Computed values

Cu4Ir2La3 (C2/m)
functional: r²SCAN
La 5d partial density of states at the Fermi level per eV per La atom: 0.60
La 4f partial density of states at the Fermi level per eV per La atom: 0.052
Ir 5d partial density of states at the Fermi level per eV per Ir atom: 0.38
Cu 3d partial density of states at the Fermi level per eV per Cu atom: 0.11

Br3IRb (Pmmn)
functional: r2SCAN+rVV10
I 5p partial density of states at the Fermi level per eV per I atom: 0.22
Br 4p partial density of states at the Fermi level per eV per Br atom: 0.082

CaCrP2Rh (I-4m2)
functional: r²SCAN
Ca 3d partial density of states at the Fermi level per eV per Ca atom: 0.15
Cr 3d partial density of states at the Fermi level per eV per Cr atom: 0.77
Rh 4d partial density of states at the Fermi level per eV per Rh atom: 0.49
P 3p partial density of states at the Fermi level per eV per P atom: 0.20

HfMoV4 (F-43m)
functional: r²SCAN
Hf 5d partial density of states at the Fermi level per eV per Hf atom: 1.08
V 3d partial density of states at the Fermi level per eV per V atom: 1.55
Mo 4d partial density of states at the Fermi level per eV per Mo atom: 0.88

Ag3Au6Ga (P21/m)
functional: r²SCAN
Ag 4d partial density of states at the Fermi level per eV per Ag atom: 0.044
Au 5d partial density of states at the Fermi level per eV per Au atom: 0.091
Ga 4s partial density of states at the Fermi level per eV per Ga atom: 0.16
Ga 4p partial density of states at the Fermi level per eV per Ga atom: 0.40

MgHfIr4Zn2 (P4/mmm)
functional: r²SCAN
Hf 5d partial density of states at the Fermi level per eV per Hf atom: 0.28
Ir 5d partial density of states at the Fermi level per eV per Ir atom: 0.36
Zn 3d partial density of states at the Fermi level per eV per Zn atom: 0.014

Ag4FSe (P21/m)
functional: r²SCAN
Ag 4d partial density of states at the Fermi level per eV per Ag atom: 0.085
Se 4p partial density of states at the Fermi level per eV per Se atom: 0.71
F 2p partial density of states at the Fermi level per eV per F atom: 0.043

Br8CsHfRb2 (P2/m)
functional: r2SCAN+rVV10
Hf 5d partial density of states at the Fermi level per eV per Hf atom: 0.00
Br 4p partial density of states at the Fermi level per eV per Br atom: 0.069

GePt5Sb (P4/mmm)
functional: r²SCAN
Pt 5d partial density of states at the Fermi level per eV per Pt atom: 0.39
Ge 4s partial density of states at the Fermi level per eV per Ge atom: 0.097
Ge 4p partial density of states at the Fermi level per eV per Ge atom: 0.079
Sb 5s partial density of states at the Fermi level per eV per Sb atom: 0.095
Sb 5p partial density of states at the Fermi level per eV per Sb atom: 0.55

CuZr4 (I4/m)
functional: r²SCAN
Zr 4d partial density of states at the Fermi level per eV per Zr atom: 1.11
Cu 3d partial density of states at the Fermi level per eV per Cu atom: 0.14

CuPtZn2 (P4/mmm)
functional: r²SCAN
Pt 5d partial density of states at the Fermi level per eV per Pt atom: 0.27
Cu 3d partial density of states at the Fermi level per eV per Cu atom: 0.13
Zn 3d partial density of states at the Fermi level per eV per Zn atom: 0.009

Al3Cu2IrY3 (P-62m)
functional: r²SCAN
Y 4d partial density of states at the Fermi level per eV per Y atom: 1.19
Ir 5d partial density of states at the Fermi level per eV per Ir atom: 0.63
Cu 3d partial density of states at the Fermi level per eV per Cu atom: 0.12
Al 3p partial density of states at the Fermi level per eV per Al atom: 0.84